Computed values

## Mn3Fe2Se6 (space group P-3m1)
hybrid DFT (HSE06) results
computed least direct gap: 0.77 eV

## Lu3AgN (space group Pm-3m)
DFT (r2SCAN) results
formation energy: -0.9 eV per atom

## HoScS3 (space group R32)
hybrid DFT (HSE06) results
remark: 4f levels left out
computed least direct gap: 3.11 eV

## Fe2Se3 (space group C2/m)
DFT (r2SCAN) results
lead of parallel spins over the best other order: -355 meV per magnetic atom

## SrMnSbAs (space group Imm2)
r2SCAN+rVV10 results
formation energy: -0.9 eV per atom

## (HClO)(BrClO) (space group P21)
hybrid DFT (HSE06) results
computed least direct gap: 2.95 eV

## Mn3Co6Sn2As (space group Cmmm)
DFT (r2SCAN) results
net magnetic moment: 1.3 μB per atom

## CuGaF6 (space group P2_1/c)
DFT (PBE) results
volume: 12 Å³ per atom